{"compound": "ZnAg4Sc5", "space_group": "P4/mmm", "method": "r2SCAN+SOC", "average DOS within approximately ±0.2 eV of the Fermi level [states/eV per atom]": 0.744}
{"compound": "Al3Co2RhHf3", "space_group": "P-62m", "method": "r2SCAN+rVV10", "average DOS within approximately ±0.2 eV of the Fermi level [states/eV per atom]": 0.576}
{"compound": "Mg3Pd4Cd2", "space_group": "P-3m1", "system": "on the lattice of Mg3Pd4In2", "method": "LDA", "average DOS within approximately ±0.2 eV of the Fermi level [states/eV per atom]": 0.355}
{"compound": "Cu2Hf2GeSiSb2", "space_group": "P-4m2", "method": "r2SCAN-L", "average DOS within approximately ±0.2 eV of the Fermi level [states/eV per atom]": 0.199}
{"compound": "Al2Fe3Ti", "space_group": "P4/mmm", "system": "-3.6% biaxial strain in the (001) plane", "method": "MS2", "average DOS within approximately ±0.2 eV of the Fermi level [states/eV per atom]": 0.512, "spin polarisation in the vicinity of the Fermi level [%]": -7.94, "largest on-site spin moment [μ_B]": 0.979, "strain energy [meV/atom]": 1.325, "mean in-plane stress (negative in compression) [GPa]": -9.509}
{"compound": "ZrTe2", "space_group": "P63mc", "system": "+3.6% uniaxial strain along [11-20]", "method": "rev-vdW-DF2", "average DOS within approximately ±0.2 eV of the Fermi level [states/eV per atom]": 0.333, "strain energy [meV/atom]": 6.988, "axial stress under uniaxial loading (tensile positive) [GPa]": 2.088}
{"compound": "VAg8", "space_group": "I4/mmm", "system": "on the lattice of VPt8", "method": "r2SCAN", "average DOS within approximately ±0.2 eV of the Fermi level [states/eV per atom]": 0.499, "spin polarisation in the vicinity of the Fermi level [%]": 37.12, "largest on-site spin moment [μ_B]": 2.670}
{"compound": "Nb2NiS4Se2", "space_group": "C2/m", "method": "LDA", "average DOS within approximately ±0.2 eV of the Fermi level [states/eV per atom]": 0.195}
{"compound": "Ni5Fe4", "space_group": "I4/m", "system": "at 5 GPa", "method": "PBEsol", "average DOS within approximately ±0.2 eV of the Fermi level [states/eV per atom]": 0.981, "spin polarisation in the vicinity of the Fermi level [%]": -53.52, "largest on-site spin moment [μ_B]": 2.532}
{"compound": "HfSc2MgO", "space_group": "P4/mmm", "method": "mBEEF", "average DOS within approximately ±0.2 eV of the Fermi level [states/eV per atom]": 0.620}
{"compound": "NiFe2Mn", "space_group": "P4/mmm", "method": "PBEsol", "remark": "doubtful", "average DOS within approximately ±0.2 eV of the Fermi level [states/eV per atom]": 1.067, "average Fermi velocity [10⁵ m/s]": 3.095, "spin polarisation in the vicinity of the Fermi level [%]": 9.50, "G_Hill [GPa]": 127.1, "aggregate Young's modulus Y (VRH) [GPa]": 317.3, "C11 [GPa]": 457.9}
{"compound": "Al2NiRu", "space_group": "P4/mmm", "system": "+2% biaxial strain in the (100) plane", "method": "LAK", "average DOS within approximately ±0.2 eV of the Fermi level [states/eV per atom]": 0.197, "average Fermi velocity [10⁵ m/s]": 6.941}
{"compound": "PbGa3Co4", "space_group": "R-3m", "method": "LDA", "average DOS within approximately ±0.2 eV of the Fermi level [states/eV per atom]": 0.688}
{"compound": "ordered TiIn0.8Ga0.2", "space_group": "P4/mmm", "method": "HSEsol", "average DOS within approximately ±0.2 eV of the Fermi level [states/eV per atom]": 0.388}
{"compound": "TiTa5Al2", "space_group": "P-4m2", "system": "on the lattice of TiMo5Al2", "method": "vdW-DF2", "average DOS within approximately ±0.2 eV of the Fermi level [states/eV per atom]": 1.331}
{"compound": "CeCu2Pb2", "space_group": "I4/mmm", "method": "LDA", "average DOS within approximately ±0.2 eV of the Fermi level [states/eV per atom]": 2.731, "spin polarisation in the vicinity of the Fermi level [%]": 86.54, "largest on-site spin moment [μ_B]": 0.880}
{"compound": "YLa2O2", "space_group": "I4/mmm", "system": "+1.2% uniaxial strain along [100]", "method": "PBEsol", "average DOS within approximately ±0.2 eV of the Fermi level [states/eV per atom]": 1.504, "strain energy [meV/atom]": 1.035, "axial stress under uniaxial loading (tensile positive) [GPa]": 0.823}
{"compound": "ZnPt4Hf2Mg", "space_group": "R-3m", "system": "+2.4% uniaxial strain along [0001]", "method": "vdW-DF-cx", "average DOS within approximately ±0.2 eV of the Fermi level [states/eV per atom]": 0.497}
{"compound": "VZnGa2", "space_group": "I-4m2", "system": "+2.4% uniaxial strain along [001]", "method": "vdW-DF3-opt2", "average DOS within approximately ±0.2 eV of the Fermi level [states/eV per atom]": 0.464, "average Fermi velocity [10⁵ m/s]": 3.837, "strain energy [meV/atom]": 4.803, "axial stress under uniaxial loading (tensile positive) [GPa]": 4.429}
{"compound": "tetragonal Mo2B", "space_group": "I4/mcm", "system": "-0.5% biaxial strain in the (001) plane", "method": "PBEsol", "average DOS within approximately ±0.2 eV of the Fermi level [states/eV per atom]": 0.683, "strain energy [meV/atom]": 1.001, "mean in-plane stress (negative in compression) [GPa]": -2.630}
{"compound": "Ni3AuS", "space_group": "Pm-3m", "method": "WC", "remark": "doubtful", "average DOS within approximately ±0.2 eV of the Fermi level [states/eV per atom]": 0.579}
{"compound": "MnP-type IrSi", "space_group": "Pnma", "system": "+3% uniaxial strain along [010]", "method": "r2SCAN", "average DOS within approximately ±0.2 eV of the Fermi level [states/eV per atom]": 0.471, "strain energy [meV/atom]": 3.895, "axial stress under uniaxial loading (tensile positive) [GPa]": 2.495}
{"compound": "Sn2CdNa6", "space_group": "C2/m", "system": "-2% biaxial strain in the (100) plane", "method": "r2SCAN", "average DOS within approximately ±0.2 eV of the Fermi level [states/eV per atom]": 0.100, "strain energy [meV/atom]": 3.628, "mean in-plane stress (negative in compression) [GPa]": -0.875}
{"compound": "LaB6", "space_group": "Pm-3m", "method": "LDA", "average DOS within approximately ±0.2 eV of the Fermi level [states/eV per atom]": 0.124}
{"compound": "CuAl2-type Cr2B", "system": "-1% biaxial strain in the (001) plane", "method": "MS-PBEl", "average DOS within approximately ±0.2 eV of the Fermi level [states/eV per atom]": 0.709, "strain energy [meV/atom]": 3.385, "mean in-plane stress (negative in compression) [GPa]": -5.853}
{"compound": "LaIr2Zn2", "space_group": "I4/mmm", "method": "r2SCAN+SOC", "average DOS within approximately ±0.2 eV of the Fermi level [states/eV per atom]": 0.449}
{"compound": "AlCd2Ba", "space_group": "Cmcm", "system": "on the lattice of BaZn2Al", "method": "LDA", "average DOS within approximately ±0.2 eV of the Fermi level [states/eV per atom]": 0.475}
{"compound": "Mn3Nb2Ti", "space_group": "P4/mmm", "system": "+1.2% uniaxial strain along [001]", "method": "PBEsol", "remark": "doubtful: the average over energy may be far from the value at the Fermi level itself, and can even change the other way", "average DOS within approximately ±0.2 eV of the Fermi level [states/eV per atom]": 0.768}
{"compound": "PrCsS2", "space_group": "R-3m", "system": "at 1 GPa", "method": "BEEF-vdW", "remark": "doubtful: the cells may be in different spin or electronic states, so their differences needn't come from the stated change", "average DOS within approximately ±0.2 eV of the Fermi level [states/eV per atom]": 1.134, "average Fermi velocity [10⁵ m/s]": 0.640, "largest on-site spin moment [μ_B]": 1.971}
{"compound": "Pd2Co", "space_group": "I4/mmm", "method": "WC", "average DOS within approximately ±0.2 eV of the Fermi level [states/eV per atom]": 0.996, "average Fermi velocity [10⁵ m/s]": 3.690, "spin polarisation in the vicinity of the Fermi level [%]": -67.33, "largest on-site spin moment [μ_B]": 2.062}
{"compound": "rock-salt LaSb", "space_group": "Fm-3m", "method": "r2SCAN-L", "average DOS within approximately ±0.2 eV of the Fermi level [states/eV per atom]": 0.078}
{"compound": "Zr3O", "space_group": "R-3c", "system": "+0.75% uniaxial strain along [11-20]", "method": "HSE06", "average DOS within approximately ±0.2 eV of the Fermi level [states/eV per atom]": 0.259, "strain energy [meV/atom]": 0.503, "axial stress under uniaxial loading (tensile positive) [GPa]": 1.248}